Calculated properties

Task: estimate the HSE06 result for the (001) surface plane of orthorhombic rubidium thallium gold iodide (RbTlAu<sub>2</sub>I<sub>4</sub>) (I222) (4.3 Å film).
Answer: conduction band minimum below the vacuum level 2.51 eV

Q: What does PBEsol give for the (010) surface plane of orthorhombic magnesium zinc telluride (MgZnTe<sub>2</sub>) (Pna2<sub>1</sub>) (4.4 Å film)?
A: The conduction band minimum below the vacuum level is 2.96 eV.

Q: What does HSE12 give for the (100) surface plane of orthorhombic strontium molybdenum oxide (SrMoO<sub>4</sub>) (Cmcm) (7.6 Å film)?
A: The conduction band minimum below the vacuum level is 2.57 eV.

Task: estimate the BLYP+D3 result for a (010)-oriented orthorhombic LiLa<sub>2</sub>O<sub>3</sub>H surface (Immm) (7.5 Å film).
Answer: conduction band minimum below the vacuum level 1.09 eV

Task: estimate the WC result for the (100) surface plane of monoclinic strontium lanthanum silver selenide (SrLaAgSe<sub>3</sub>) (P2<sub>1</sub>/m) (7.6 Å film).
Answer: conduction band minimum below the vacuum level 3.27 eV

Q: What does TASK give for the (100) surface of GaAlP2 (C2/m) (19.3 Å film)?
A: The conduction band minimum below the vacuum level is 3.50 eV.

Q: What does r2SCAN+D4 give for an atomically thin sheet of monoclinic InSbS (C2/m) (1 layer)?
A: The conduction band minimum below the vacuum level is 3.39 eV.

Q: What does HSE06 give for a (010)-oriented slab of actinium lanthanum sulfide (AcLaS<sub>4</sub>) (about 8 Å thick (on the ordered crystal's own axes), with Lu for the outermost Ac)?
A: The conduction band minimum below the vacuum level is 3.11 eV.

Task: estimate the r2SCAN result for the (11-20) surface plane of hexagonal lanthanum lutetium scandium oxide (La<sub>2</sub>LuScO<sub>6</sub>) (P-6m2) (5.6 Å film).
Answer: conduction band minimum below the vacuum level 1.40 eV

Task: estimate the PBEsol+D3 result for a (11-20)-oriented trigonal HgSbP surface (P3m1) (3.8 Å film).
Answer: conduction band minimum below the vacuum level 4.06 eV

Q: What does r2SCAN give for a (10-10)-oriented slab of lead tin sulfide (PbSnS<sub>2</sub>) (about 8 Å thick ({211} on the underlying cubic axes), with Hg for the outermost Pb)?
A: The conduction band minimum below the vacuum level is 4.20 eV.

Q: What does r2SCAN give for a (100)-oriented slab of Y<sub>2</sub>Ge<sub>3</sub>N<sub>4</sub>O<sub>3</sub> (about 8 Å thick (on the ordered crystal's own axes), with P for the outermost N)?
A: The conduction band minimum below the vacuum level is 5.24 eV.

Q: What does HISS+SOC give for an atomically thin sheet of monoclinic TeAsI (P2<sub>1</sub>/m) (3 layers)?
A: The conduction band minimum below the vacuum level is 4.44 eV.

Q: What does WC give for the (100) surface plane of tetragonal magnesium zinc selenide (Mg<sub>2</sub>Zn<sub>3</sub>Se<sub>5</sub>) (I-4m2) (4.1 Å film)?
A: The conduction band minimum below the vacuum level is 3.12 eV.

Q: What does r2SCAN give for a neutral Te vacancy in a sheet of InSiTe3 (30-atom cell) (remark: doubtful)?
A: The conduction band minimum below the vacuum level is 4.30 eV.

Task: estimate the r2SCAN+D3(BJ) result for the (010) surface of Sc3Ga2N5 (Immm) (4.4 Å film).
Answer: conduction band minimum below the vacuum level 2.54 eV

Q: What does PBEsol give for a (010)-oriented monoclinic LaPbO<sub>2</sub>Cl surface (P2<sub>1</sub>/m) (8.2 Å film)?
A: The conduction band minimum below the vacuum level is 1.85 eV.

Task: estimate the LDA result for the (110) surface of AuAlS2 (P2/c) (9.4 Å film).
Answer: conduction band minimum below the vacuum level 4.79 eV

Q: What does PBEsol give for the (010) surface plane of monoclinic zinc bismuth fluoride (ZnBi<sub>2</sub>F<sub>8</sub>) (C2/m) (3.7 Å film)?
A: The conduction band minimum below the vacuum level is 3.52 eV.

Task: estimate the HSE06 result for the (10-10) surface of Cs2ThI6 (P-3m1) (7.2 Å film).
Answer: conduction band minimum below the vacuum level 2.10 eV

Task: estimate the HSE06 result for the (10-10) surface of In2S (P31m) (17.1 Å film).
Answer: conduction band minimum below the vacuum level 3.90 eV

Task: estimate the rVV10 result for an atomically thin sheet of rhombohedral niobium molybdenum oxide (Nb<sub>2</sub>Mo<sub>2</sub>O<sub>11</sub>) (R-3m) (1 layer).
Answer: conduction band minimum below the vacuum level 6.47 eV

Q: What does r2SCAN give for a (11-20)-oriented slab of potassium copper telluride (KCuTe) (about 11 Å thick (on the ordered crystal's own axes), with Cs for the outermost K)?
A: The conduction band minimum below the vacuum level is 1.73 eV.

Q: What does TM give for a sheet of SnZnTe2 (P63mc) (2 layers) (remark: doubtful)?
A: The conduction band minimum below the vacuum level is 5.43 eV.

Task: estimate the HSE06 result for an atomically thin sheet of Sn<sub>4</sub>SSe<sub>7</sub> (remark: doubtful).
Answer: conduction band minimum below the vacuum level 4.98 eV

Q: What does vdW-DF give for the (10-10) surface plane of hexagonal magnesium copper arsenide (MgCuAs) (P6<sub>3</sub>mc) (7.1 Å film)?
A: The conduction band minimum below the vacuum level is 4.14 eV.

Q: What does HSE06 give for Hf<sub>Zr</sub> in a sheet of ZrSe<sub>2</sub>I<sub>2</sub> (16.7% Hf)?
A: The conduction band minimum below the vacuum level is 4.19 eV.

Q: What does r2SCAN give for a (11-20)-oriented trigonal In<sub>4</sub>PAsSb<sub>2</sub> surface (P3m1) (4.4 Å film)?
A: The conduction band minimum below the vacuum level is 3.55 eV.

Task: estimate the LDA result for the (100) surface plane of tetragonal silver cadmium aluminum oxide (AgCd<sub>2</sub>AlO<sub>4</sub>) (I-42m) (10.1 Å film).
Answer: conduction band minimum below the vacuum level 6.57 eV

Task: estimate the HSE06 result for a (100)-oriented orthorhombic Al<sub>5</sub>P<sub>2</sub>Sb<sub>3</sub> surface (Imm2) (6.2 Å film).
Answer: conduction band minimum below the vacuum level 4.83 eV

Q: What does LDA give for neutral v<sub>Se</sub> (site 4 of 5) in a sheet of TiSn<sub>4</sub>S<sub>5</sub>Se<sub>5</sub> (30-atom cell)?
A: The conduction band minimum below the vacuum level is 5.75 eV.

Q: What does HSE06 give for a (010)-oriented slab of beryllium zinc telluride (BeZnTe<sub>2</sub>) (about 8 Å thick ({11-20} on the underlying hexagonal axes), with S for the outermost Te)?
A: The conduction band minimum below the vacuum level is 2.87 eV.